{"compound": "zinc-blende CdSe", "space_group": "F-43m", "system": "neutral Cd monovacancy, 32-atom simulation cell, Se-rich chemical potentials", "method": "SevenNet-l3i5 (machine-learned potential)", "energy of formation [eV]": 1.5}
{"compound": "InAlSeTe", "space_group": "P3m1", "system": "Sb substituting for Se (next to 3 Al), 12.5% Sb doping", "method": "rev-vdW-DF2", "remark": "doubtful", "cell spin magnetic moment [μB]": 0.311, "maximum spin magnetic moment on a single atom [μB]": 0.027}
{"compound": "ZrTiAs2Br2", "space_group": "P2/m", "system": "sheet, 1 layer", "method": "PET-OMAD-S (machine-learned potential)", "remark": "doubtful: it includes the strain energy of another functional's geometry", "enthalpy of formation [eV atom⁻¹]": -0.8}
{"compound": "stishovite (SiO2)", "system": "(110) surface plane, 8.8 Å slab", "method": "SevenNet-0+D3(BJ) (machine-learned potential)", "surface formation energy [J/m2]": 1.7, "experiment": "SiO2 (amorphous): mean surface energy 0.259 J/m² (296 K, heat of solution)"}
{"compound": "AuCd", "space_group": "R-3m", "system": "(11-20) surface plane, 7.5 Å slab", "method": "PET-OMat-S (machine-learned potential)", "surface formation energy [J/m2]": 0.6}
{"compound": "W3GeSi5", "space_group": "Fmm2", "system": "(010) surface, 20.5 Å film", "method": "GGA-PBEsol", "mean NN distance [Å]": 2.558, "distance between the top and bottom atomic planes of the slab [Å]": 18.39, "shortest interatomic distance [Å]": 2.495}
{"compound": "silver subfluoride (Ag2F)", "space_group": "P-3m1", "system": "(10-10) surface plane, 12.7 Å slab", "method": "r2SCAN+D3(BJ)", "remark": "doubtful: it includes the strain energy of another functional's geometry", "surface formation energy [J/m2]": 1.0}
{"compound": "TiMoSi2", "space_group": "Pmn21", "system": "(100) surface, 4.0 Å film", "method": "r²SCAN", "calculated energy band gap [eV]": 0.0}
{"compound": "Ti2PtNiGe2", "space_group": "R3m", "system": "(11-20) surface plane, 4.1 Å slab", "method": "GGA-PBEsol", "mean NN distance [Å]": 2.352, "distance between the top and bottom atomic planes of the slab [Å]": 2.185, "shortest interatomic distance [Å]": 2.232}
{"compound": "Ni3Ga2Sb2", "space_group": "C2/m", "system": "(110) surface plane, 3.6 Å slab", "method": "GGA-PBE", "work function [eV]": 4.4}
{"compound": "Fe3Co3O8", "space_group": "R-3m", "method": "GGA-PBE", "average DOS within approximately ±0.4 eV of the Fermi level [states/eV per atom]": 0.653, "spin polarization near the Fermi level [%]": -84.09, "maximum spin magnetic moment on a single atom [μB]": 3.524}
{"compound": "Zn5SeTe4", "space_group": "R3m", "method": "PET-MAD-S 1.6 (machine-learned potential)", "volume [Å^3/atom]": 27}
{"compound": "Sc3YAl2N6", "space_group": "Cm", "system": "C substituting for N (site 6 of 6), 5.56% C doping", "method": "GGA-PBEsol", "cell spin magnetic moment [μB]": 0.998, "maximum spin magnetic moment on a single atom [μB]": 0.300}
{"compound": "GaAlO3", "space_group": "R3c", "system": "neutral Al-on-Ga antisite, 40-atom cell, from the pure elements", "method": "r2SCAN+D3(BJ)", "remark": "doubtful: it includes the strain energy of another functional's geometry", "energy of formation [eV]": -2.9}
{"compound": "Ta2NbN3", "space_group": "Pmc21", "system": "neutral Nb antisite on the Ta site (3-fold site), relative to the pure elements, supercell of 24 atoms", "method": "PET-OMat-S (machine-learned potential)", "energy of formation [eV]": 0.1}
{"compound": "InGaS2", "space_group": "P63mc", "system": "sheet, 1 layer", "method": "DFT-LDA", "remark": "doubtful", "VBM depth below vacuum [eV]": 6.7}